Calculated properties

Calculations on Cs2NaMnF6 (Fm-3m) with PBEsol yield a V/N of 16.3 Å³ per atom.
With r²SCAN, we obtain for Ru₂TiAl₃ (Pmmm, no. 47) (remark: doubtful: it includes the strain energy of another functional's geometry) a formation energy of -0.59 eV atom⁻¹.
Calculations on Zr3N2O3 (Cmc21) (+0.75% biaxial strain in the (001) plane) with PBEsol yield a theoretical direct band gap of 2.807 eV.
Calculations on InAlAsN (Pmm2, no. 25) (under biaxial strain of +1.5% in the (001) plane, other dimensions fixed) with PBE+D3 yield a theoretical E_gap of 0.00 eV.
Calculations on diamond (carbon) with PBEsol yield an a-axis lattice constant of 3.551 Å, a theoretical density of 3.563 g/cm^3, a nearest-neighbor distance averaged over all atoms of 1.538 Å, a min. C–1NN distance of 1.538 Å and a first-shell C bond distance (max.) of 1.538 Å. Experiment gives it a = 3.57 Å (diamond, experimental reference value) and a density of 3.514 g/cm³ (diamond, 293 K).
With HSE06@PBE, we obtain for ordered GaP₀.₇₅As₀.₂₅ (Cm, no. 8) (ε_[010] = -1.5%, uniaxial) a theoretical E_gap of 1.91 eV. In experiments on GaP0.75As0.25 (alloy, F-43m), the band gap is 2.12 eV (300 K, indirect, single-crystal epitaxial film, optical measurement).
Calculations on ordered AlAs₀.₅Sb₀.₅ (R3m, no. 160) with PBE yield a theoretical direct band gap of 0.365 eV.
With r2SCAN+D3(BJ), we obtain for HfSn₃S₈ (C2/m, no. 12) (under biaxial strain of +1.5% in the (100) plane, other dimensions fixed) a nearest-neighbor distance averaged over all atoms of 2.569 Å, a min. S–1NN distance of 2.554 Å and a first-shell S bond distance (max.) of 2.603 Å.
With PBE, we obtain for RuIr₃Sn₄ (R3, no. 146) a total density of states (TDOS) at EF of 0.748 states/eV per atom.
With LDA, we obtain for inverse spinel Mg2SnO4 (Imma) a V/N of 11.4 Å³ per atom.
Calculations on Pb₄MgSnTe₆ (P-3m1, no. 164) with MACE-MPA-0 (machine-learned potential) yield an elastic tensor component C44 of 29.77 GPa.
With RPBE, we obtain for ordered Sc₀.₇₅Al₀.₂₅N (Cmmm, no. 65) a V/N of 11.0 Å³ per atom.
With PBEsol+D3(BJ), we obtain for caesium silver antimony chloride double perovskite (Fm-3m, no. 225) a CBM effective mass of 0.35 mₑ.
With r²SCAN, we obtain for ZnHfF₆ (Fm-3m, no. 225) (remark: doubtful: it includes the strain energy of another functional's geometry) a formation energy of -3.55 eV atom⁻¹.
With PBEsol, we obtain for a two-dimensional (2D) nanosheet of CuSn₅O₆ (remark: doubtful) an E_vac − EF of 4.81 eV.
Calculations on Mg4SnSiO8 (F-43m) with optB88-vdW yield a formation energy of -2.82 eV atom⁻¹.
With PBE, we obtain for Rb4PtPdF12 (R-3m) (-0.8% biaxial strain in the (0001) plane) an ε⊥ (normal to the (0001) plane) of 0.708 %.
With LDA, we obtain for PbSnSb2 (R3m) a mean density of states in a window of roughly ±0.2 eV centred on EF of 0.525 states/eV per atom and an average vF of 9.342 10⁵ m/s.
Calculations on Ga₂AlAs₃ (Cm, no. 8) with PBE yield a theoretical density of 4.540 g/cm^3, a nearest-neighbor distance averaged over all atoms of 2.489 Å, an a-axis lattice constant of 7.050 Å, a lattice constant b of 12.21 Å, a lattice parameter c of 7.049 Å and a β angle of the conventional unit cell of 109.5 degrees.
Calculations on Zr₄C₃N (R-3m, no. 166) (under biaxial strain of -0.75% in the (0001) plane) with PET-OMAD-S (machine-learned potential) yield a V/N of 12.4 Å³ per atom.
Calculations on RuCo₃Si₈ (Cmmm, no. 65) with MS2 yield a mean density of states in a window of roughly ±0.4 eV centred on EF of 0.381 states/eV per atom.
Calculations on GeBiSbTe₄ (I-4m2, no. 119) with r²SCAN yield a V/N of 32.9 Å³ per atom.
Calculations on β-indium(II) selenide with PBE+D3(BJ) yield a Voigt–Reuss–Hill shear modulus of 13.82 GPa, a VRH-averaged elastic modulus E of 35.32 GPa, an elastic tensor component C11 of 61.89 GPa, an elastic tensor component C12 of 20.73 GPa and an elastic tensor component C13 of 11.92 GPa.
With PET-MAD-S 1.6 (machine-learned potential), we obtain for GeSi₅ (Pmma, no. 51) a V/N of 20.6 Å³ per atom.
With EAM (force field), we obtain for FeNi2Pt (Pmmm) a V/N of 11.5 Å³ per atom.
With PBE+D3(BJ), we obtain for LaSb₂ (lanthanum diantimonide) (Cmce, no. 64) (remark: doubtful) a mean density of states in a window of roughly ±0.4 eV centred on EF of 0.387 states/eV per atom.
With MS2, we obtain for TiWRu2 (P4/mmm) a theoretical E_gap of 0.00 eV.
With PBEsol, we obtain for HfO₂ (hafnium dioxide) (P3₁21, no. 152) a theoretical density of 4.793 g/cm^3, a nearest-neighbor distance averaged over all atoms of 1.936 Å, an a-axis lattice constant of 6.128 Å, a lattice parameter c of 6.728 Å and a mean Hf-site bond distance (CN = 4) of 1.936 Å. Experiment gives HfO2 (phase not stated) a density of 10 g/cm³.
With LAK, we obtain for Mn2PtNi5 (P4/mmm) a total magnetic moment per atom of 1.39 μB per atom.
Calculations on Pb2HfTiO6 (Fm-3m) with r2SCANh yield a theoretical direct band gap of 3.772 eV.
With PBEsol, we obtain for ordered Ga₀.₂Al₀.₈As (R3m, no. 160) (+2.4% [0001] uniaxial strain, lateral dimensions fixed) a theoretical direct band gap of 1.079 eV.
With PBEsol, we obtain for Re₂Zn (I4/mmm, no. 139) a theoretical density of 17.15 g/cm^3, a nearest-neighbor distance averaged over all atoms of 2.607 Å, an a-axis lattice constant of 3.066 Å, a lattice parameter c of 9.018 Å and a mean Zn-site bond distance (CN = 14) of 2.824 Å.